DFT results

Compound, System, Functional, Remark, Result
amorphous SiO2 surface with an OH density of 4.1 nm⁻², "reaction [C4H9O3P]H* + RuO4 → [C4H9O3P]ORuO2(OH)* at a full inhibitor layer of butylphosphonic acid (bound by BuPO3H2 + OH* → PC4H10O3* + H2O; 3.4 per nm²), less one molecule per cell,, 1.45 nm² supercell, gas pressure 10 Pa", transition-state theory on r²SCAN+rVV10, not checked against measurements; one patch of a glass that a learned potential made; the slab has a lower form; with estimated vibrations, "base-10 logarithm of the per-site net rate in s⁻¹ at 150 °C, assuming no competing reactions -5.3; base-10 logarithm of the per-site net rate in s⁻¹ at 250 °C, assuming no competing reactions -4.2; base-10 logarithm of the per-site net rate in s⁻¹ at 350 °C, assuming no competing reactions -3.4"
amorphous Si3N4 with 4.3 NH2 and 4.3 NH per nm², "reaction N-H* + TiI4 → N-TiI3* + HI, 1.16 nm² cell, gas at 10 Pa", transition-state theory on optB88-vdW//r²SCAN+rVV10, r2SCAN+rVV10 missed its lab check on sticking probabilities; its edge-sharing tetrahedra may be unusually reactive; one patch of a glass that a learned potential made; other bonds change too; the adsorbed by-product has given its proton to another atom; the slab has a lower form, "base-10 logarithm of the per-site net rate in s⁻¹ at 150 °C, assuming no competing reactions 4.0; base-10 logarithm of the per-site net rate in s⁻¹ at 250 °C, assuming no competing reactions 3.8; base-10 logarithm of the per-site net rate in s⁻¹ at 350 °C, assuming no competing reactions 3.1; base-10 logarithm of the per-site net rate in s⁻¹ at 450 °C, assuming no competing reactions 2.4"
bare W(110) surface, "reaction HfCl4 → HfCl3* + Cl* at a full inhibitor layer of 1,3-dimethylimidazol-2-ylidene (bound by IMe → C5H7N2* + ½ H2; 3.4 per nm²), 1.48 nm² supercell, gas pressure 10 Pa", transition-state theory on optB88-vdW//r²SCAN+rVV10, "not checked against measurements; from a constrained structure, not a true saddle; the inhibitors move aside, over an unknown barrier; the product can fall back, so it assumes a further step that takes 1 s; the top may be a constrained point on the way into the layer; with estimated vibrations", "base-10 logarithm of the per-site net rate in s⁻¹ at 150 °C, assuming no competing reactions -11.3; base-10 logarithm of the per-site net rate in s⁻¹ at 250 °C, assuming no competing reactions -11.8; base-10 logarithm of the per-site net rate in s⁻¹ at 350 °C, assuming no competing reactions -12.1"
amorphous Al2O3 surface with an OH density of 7.2 nm⁻², "reaction C4H11Si* + H* → C4H10 + H2Si* at a full inhibitor layer of butylsilane (bound by SiH3(nBu) + H* → SiC4H11* + H2; 2.7 per nm²), supercell area of 1.11 nm²", transition-state theory on HSE06-D3(BJ)//r²SCAN+rVV10, r2SCAN+rVV10 missed its lab check on layers' densities and losses; one patch of a glass that a learned potential made; the loss may only thin the layer; the slab has a lower form; with estimated vibrations, "base-10 logarithm of the per-site net rate in s⁻¹ at 150 °C, assuming no competing reactions -8.1; base-10 logarithm of the per-site net rate in s⁻¹ at 250 °C, assuming no competing reactions -4.1; base-10 logarithm of the per-site net rate in s⁻¹ at 350 °C, assuming no competing reactions -1.4; base-10 logarithm of the per-site net rate in s⁻¹ at 450 °C, assuming no competing reactions 0.6"
"OH-covered Cu2O(100) (5.6 bridging OH per nm²), a model for native Cu oxide", "reaction O-H* + Si(nPr)(OMe)3 → O-Si(nPr)(OMe)2* + MeOH (Si(nPr)(OMe)3 = trimethoxy(propyl)silane), 1.43 nm² supercell, gas pressure 10 Pa", transition-state theory on HSE06-D3(BJ)//r²SCAN+rVV10, r2SCAN+rVV10 missed its lab check on sticking probabilities, "base-10 logarithm of the per-site net rate in s⁻¹ at 150 °C, assuming no competing reactions -4.1; base-10 logarithm of the per-site net rate in s⁻¹ at 250 °C, assuming no competing reactions -4.3; base-10 logarithm of the per-site net rate in s⁻¹ at 350 °C, assuming no competing reactions -4.3; base-10 logarithm of the per-site net rate in s⁻¹ at 450 °C, assuming no competing reactions -4.4"
amorphous HfO2 surface with an OH density of 6.7 nm⁻², "reaction [C5H7O2]* + HfCp2Me2 → Me* + [C5H7O2]Hf(C5H5)2Me* (HfCp2Me2 = bis(cyclopentadienyl)dimethylhafnium) at a full inhibitor layer of acetylacetone (enol) (bound by Hacac + OH* → C5H7O2* + H2O; 3.3 per nm²), 1.19 nm² supercell, gas pressure 10 Pa", transition-state theory on r²SCAN+rVV10, "not checked against measurements; a higher saddle may lie on the way; a product has no bond to the surface, and might desorb; an unconfirmed saddle; one patch of a glass that a learned potential made; the product can fall back, so it assumes a further step that takes 1 s; with estimated vibrations", "base-10 logarithm of the per-site net rate in s⁻¹ at 150 °C, assuming no competing reactions -17.8; base-10 logarithm of the per-site net rate in s⁻¹ at 250 °C, assuming no competing reactions -15.4; base-10 logarithm of the per-site net rate in s⁻¹ at 350 °C, assuming no competing reactions -15.3"
bare Cu(111) surface, "reaction Hf(OtBu)4 → C16H35HfO4* + H* (by C-H scission; Hf(OtBu)4 = tetrakis(tert-butoxo)hafnium) at a full inhibitor layer of acetylacetone (enol) (bound by Hacac → C5H7O2* + ½ H2; 2.7 per nm²), 1.48 nm² supercell, gas pressure 10 Pa", transition-state theory on optB88-vdW//r²SCAN+rVV10, "not checked against measurements; assumes that the H is carried off; the inhibitors move aside, over an unknown barrier; with estimated vibrations", "base-10 logarithm of the per-site net rate in s⁻¹ at 150 °C, assuming no competing reactions -10.8; base-10 logarithm of the per-site net rate in s⁻¹ at 250 °C, assuming no competing reactions -9.8; base-10 logarithm of the per-site net rate in s⁻¹ at 350 °C, assuming no competing reactions -9.1"
bare Ru(0001) surface, "reaction [C5H5N]* + Ru(chd)(CO)3 → [C5H5N]Ru(chd)(CO)2* + CO (Ru(chd)(CO)3 = tricarbonyl(1,3-cyclohexadiene)ruthenium) at a full inhibitor layer of pyridine (bound by pyridine → pyridine*; 2.5 per nm²), 1.57 nm² supercell, gas pressure 10 Pa", transition-state theory on optB88-vdW//r²SCAN+rVV10, not checked against measurements; with estimated vibrations, "base-10 logarithm of the per-site net rate in s⁻¹ at 150 °C, assuming no competing reactions -14.1; base-10 logarithm of the per-site net rate in s⁻¹ at 250 °C, assuming no competing reactions -12.2; base-10 logarithm of the per-site net rate in s⁻¹ at 350 °C, assuming no competing reactions -10.8"